DFT results

CaTaO3 (R3c) by MACE-MPA-0 (machine-learned potential) (remark: without LO-TO splitting) -> maximum zone-center phonon frequency (no LO-TO splitting) 645 cm⁻¹